cubic O3Y2, complex formed by Y-site Al and Y-site Ca, C1-symmetric defect with net charge -1 / r²SCAN / interatomic distance d_Al–O from the defect Al, averaged over 4 adjacent O atoms: 1.859 angstrom / net μ_spin: 0 μB